{"compound": "adsorbate-free Pt (111) facet", "system": "C atom (bonded to 2 H, C and S) of intact adsorbed EtSH, coverage 0.94 × 10¹⁴ cm⁻²", "method": "r2SCAN+rVV10", "internuclear distance of the carbon-hydrogen bond [Å]": 1.09, "d(C–C) [Å]": 1.51, "internuclear distance of the carbon-sulfur bond [Å]": 1.84, "z − z(top heavy atom of the adsorbate-free surface) [Å]": 3.2}
{"compound": "amorphous In2O3", "system": "O atom (bonded to 4 In; 3.72 Å from the defect) at interstitial H (charge -1; as H on metal; nearest metals In at 2.1 Å, In at 2.2 Å, In at 2.4 Å, In at 2.5 Å and In at 3.2 Å)", "method": "DFT-r2SCAN", "remark": "not checked against measurements; a learned potential made the glass; usually not the lowest form at this charge; includes a lasting rearrangement of the glass; without the cell's charged background, about 0.2 eV higher per unit of positive charge; with the core hole its sign may differ", "initial-state O 1s core-level shift (CLS) from the mean O binding energy in the defect-free film [eV]": -0.15, "O 1s binding energy shift without final-state effects, relative to the same atom in the absence of the defect [eV]": -0.14}
{"compound": "Si₂H₆ on Ni-terminated δ-Ni₂Si(100) (b < a < c setting) with 2.9 PF₃ nm⁻² preadsorbed", "system": "A = 1.05 nm²", "method": "rev-vdW-DF2", "remark": "the layer rearranges into a higher form than its reference, and a lower one may exist; it may split as it lands", "q_ads (Bader) [e]": 0.10, "change in surface work function after adsorption [eV]": -0.22, "ω_max of the adsorbate (harmonic) [1/cm]": 2138}
{"compound": "OH* on hfac-precovered Rh(211) (1.7 hfac/nm²)", "system": "1.78 nm² cell, hfac: hexafluoroacetylacetonate", "method": "rev-vdW-DF2", "remark": "the layer has a lower arrangement that the search missed; the search may have missed a lower arrangement of the layer", "minimum adsorbate–surface O–Rh distance [Å]": 2.06, "intra-adsorbate O–H bond length [Å]": 0.98}
{"compound": "bilayer of GaSe-type Ga2SSe (S-Ga-Ga-Se from the bottom) on PtSe2 in AbC CaaC stacking", "system": "site order bottom to top, uppercase = anion, coherently strained layers", "method": "DFT (LDA)", "remark": "not checked against measurements", "energy relative to AbC AbbA stacking [meV per unit cell]": 75.79, "spacing of the atomic planes bounding the van der Waals gap [Å]": 3.717, "change in electrostatic potential from the bottom vacuum to the top vacuum [mV]": 293.9}
{"compound": "As₂Se₃ in the amorphous state", "system": "reaction As-As + HF → As-F + H-As of one molecule with one As-As bond, at one 2.57 Å bond picked for a low product, with the attacked As bonded to 2 Se and 1 As, and the leaving As to 2 Se and 1 As at angles of 97° and 98° to the bond", "method": "PBE0-D3(BJ) on r2SCAN+rVV10 geometries", "remark": "the same calculation in r2SCAN+rVV10 missed its lab check on reaction energies; a learned potential made the glass", "ΔE_rxn (vs. free molecule + empty glass, negative = favourable) [eV]": 0.12}
{"compound": "single lanthanum atom adsorbed on the silicon-terminated (101) face of LaSi₂ in the ThSi₂ structure", "system": "surface atoms repositioned to the most stable arrangement identified in the cell of the ideal termination", "method": "PBEsol + transition-state theory with r2SCAN vibrations", "remark": "the same calculation in r2SCAN missed its lab check on pure metals' adatoms; its lowest form is La on Si's site plus Si adatom; a lower path may exist; this form of the face wouldn't be stable in equilibrium", "log10 of the single-defect diffusivity transverse to [010] in cm² s⁻¹ at 300 °C": -11.2, "lg(δD) for surface mass transport, δD in cm³/s, T = 100 °C, across [010], stoichiometric crystal": -43.8, "lg(δD) for surface mass transport, δD in cm³/s, T = 300 °C, across [010], stoichiometric crystal": -31.7, "lg(δD) for surface mass transport, δD in cm³/s, T = 400 °C, across [010], stoichiometric crystal": -28.3}
{"compound": "HCOOH* → CHOH* + O* on acac-precovered Mo(110) (2.3 acac/nm²)", "system": "1.75 nm² cell, acac: acetylacetonate", "method": "harmonic transition-state theory on RPBE//rev-vdW-DF2", "remark": "the layer has a lower arrangement that the search missed; any barrier to entering the layer is left out", "base-10 logarithm of the reaction probability per incident gas molecule at 300 °C, if not blocked by the layer": -6.3}
{"compound": "amorphous In-Ga-Zn oxide (In:Ga:Zn = 1:2:1)", "system": "Ga atom (bonded to 4 O; 3.29 Å from the defect) at interstitial H (charge +1; as a hydroxyl; nearest metals Ga at 2.4 Å, Ga at 2.4 Å, Zn at 2.6 Å, Zn at 2.7 Å and In at 2.8 Å)", "method": "HSE06 on r2SCAN geometries", "remark": "such values missed their lab check; a learned potential made the glass", "C_Q(⁷¹Ga) [MHz]": -20.6}
{"compound": "AlAs", "space_group": "F-43m", "system": "Fe on Al's site at the As core of the 30° Shockley partial, Burgers vector 1/6⟨112⟩, line along ⟨110⟩, glide plane (111), core structure: glide set, with its core atoms paired along the line, one defect per 16.1 Å of line", "method": "dielectric-dependent r2SCAN hybrid on r2SCAN geometries", "remark": "the same calculation in r2SCAN missed its lab check in Si; includes the potential of a charged line, which depends on the cell", "defect–dislocation interaction energy at defect charge q = -1, with attraction counted as positive [eV]": 0.62}
{"compound": "a-SiO₂ functionalized with OH at 4.1 groups/nm²", "system": "surface O atom (bonded to Si, and to Si of the adsorbate; 0.4 Å below the adsorbate-free surface's top heavy atom) beside the adsorbed product of the step O-SiH2(NEt2)* → O-SiH2(NHEt)* + CH2=CH2 (earlier: SiH2(NEt2)2 binds at O-H and loses NEt2 as HNEt2), coverage 0.69 × 10¹⁴ cm⁻²", "method": "r2SCAN ΔSCF on r2SCAN+rVV10 geometries", "remark": "its lab check passed, but had no case like this; one small patch, and a learned potential made the glass; the surface is metastable, as it has a lower form; the product may have lower forms", "O 1s binding energy (referenced to the vacuum level of the adsorbate-free surface, calibrated to one measured line) [eV]": 538.11, "O 1s relative binding energy (substrate line set to zero) [eV]": -0.09, "initial-state contribution to the O 1s core-level shift relative to the substrate peak [eV]": -0.20, "final-state component of the O 1s CLS (referenced to the substrate line) [eV]": 0.11}
{"compound": "C", "space_group": "Fd-3m", "system": "O on C's site next to Sn on C's site, in its lowest form at each charge", "method": "DFT-HSE06", "ΔE_form at ε_vol = -1.5% (hydrostatic), q = -1, EF at VBM [meV]": 851, "ΔE_form at ε_vol = +1.5% (hydrostatic), q = -1, EF at VBM [meV]": -834, "change in defect formation energy at -2% biaxial strain in the (001) plane, most favorable orientation, charge state -1, Fermi level at the VBM [meV]": 1556, "change in defect formation energy at +2% biaxial strain in the (001) plane, most favorable orientation, charge state -1, Fermi level at the VBM [meV]": -2366, "ΔE_form (-1% strain, uniaxial stress ∥ [110], q = -1, EF at VBM, most stable orientation) [meV]": 132, "ΔE_form (+1% strain, uniaxial stress ∥ [110], q = -1, EF at VBM, most stable orientation) [meV]": -767}
{"compound": "reactant complex of the gas-phase oxidative addition Rh(hfac)(CO)2 + N2H4 → Rh(hfac)(NH2)2(CO)2", "system": "singlet; hfac: hexafluoroacetylacetonate", "method": "r2SCAN-D4//ωB97X-D3(BJ)", "remark": "not checked against measurements", "enthalpy at 298 K with respect to the infinitely separated reactants [kJ mol⁻¹]": -33.8}
{"compound": "reaction 5 TiCpCl3(g) + 31/2 Si2H6(g) → Ti5Si3(s) + 5 cyclo[CH(SiH3)CHCHCHCH](g) + 15/2 SiCl2(g) + 8 H2(g) + 31/2 SiH4(g)", "method": "r2SCAN+rVV10//rev-vdW-DF2", "remark": "this method missed its lab check, putting depositions too far uphill", "electronic energy of reaction [eV]": 17.51, "reaction free energy at 200 °C with each gas at 1 bar [eV]": 7.69, "reaction free energy at 300 °C with each gas at 1 bar [eV]": 5.87, "reaction free energy at 400 °C with each gas at 1 bar [eV]": 4.09}
{"compound": "Al(N(CH3)2)3 adsorbed on Al-terminated RuAl(100) precovered with 1.9 dmbd per nm²", "system": "1.61 nm² cell, dmbd: 2,3-dimethylbutadiene", "method": "rev-vdW-DF2", "remark": "this method missed its lab check on clean surfaces; it binds differently on the clean surface", "adsorption energy penalty vs. the clean surface (positive = weaker binding) [eV]": 2.25}
{"compound": "zinc-blende GeSi", "space_group": "F-43m", "system": "Ca on Ge's site", "method": "DD-RSH-CAM", "remark": "not converged with the cell's size; a charge may not be stable; unreliable, as a larger cell changes the relaxation energy greatly", "Franck–Condon relaxation energy on hole trapping by the -2 charge state [eV]": 0.26}